First-principles data

ruthenium (Ru) [P63/mmc], atomic C adsorbate on the (0001)-oriented surface, A step (close-packed, square microfacet) of the unreconstructed stepped (01-19) surface, 10.5 Å mean terrace width, A/B steps alternating, 1 C every 8.1 Å along the step by GGA-PBEsol (remark: not checked against measurements) → step binding energy (most stable step site vs. most stable terrace site, positive if the step is favored) 0.17 eV, step energy change Δβ per unit length (C moved from terrace to step) -22 meV/Å, log10 of the step-to-terrace site occupancy ratio (most stable site of each, dilute Boltzmann estimate at 25 °C) 2.9, log10 of the step-to-terrace site occupancy ratio (most stable site of each, dilute Boltzmann estimate at 200 °C) 1.9, log10 of the step-to-terrace site occupancy ratio (most stable site of each, dilute Boltzmann estimate at 400 °C) 1.3